First-principles data

compound & space group & system & theory & remark & formation energy E$_{f}$ [eV] \\
\hline
γ-Y2Si2O7 & P21/c & neutral O vacancy, site 2a at 0 0 0, O-rich & r²SCAN & - & 6.07 \\
Sr2RhO4 & I41/acd & neutral Sr vacancy, Sr-rich & r²SCAN & - & 7.24 \\
HfTiN2 & P4/mmm & neutral Hf vacancy, Hf-rich & r²SCAN & - & 2.58 \\
orthorhombic MoO$_{8}$V$_{2}$ & Cmm2 & point defect Va$_\text{O}^{×}$, in the oxygen-rich limit, 4e position at fractional coordinates 0, 0.19, 0.61 & r2SCAN+rVV10 & Another defect let the crystal relax to a form that is 2 meV per atom lower, so the crystal is unstable at 0 K, and these numbers are for the undistorted form & 0.47 \\